With DD-RSH-CAM, we obtain for interstitial W in zinc-blende AlP [F-43m] a distance from the W atom to its nearest neighbour, Al (charge +3) of 2.63 Å, a distance from the W atom to its nearest neighbour, Al (charge +2) of 2.53 Å and a distance from the W atom to its nearest neighbour, Al (charge 0) of 2.50 Å.